When rock salt AgF is calculated with DFT-PBE (remark: doubtful), the mean density of states in a window of roughly ±0.2 eV centred on E_F is 0.142 states/eV per atom.
We ran WC on NbVN2 in Pmm2 (+1.6% biaxial strain in the (001) plane, other dimensions held) and found that its mean density of states in a window of roughly ±0.2 eV centred on E_F is 0.135 states/eV per atom.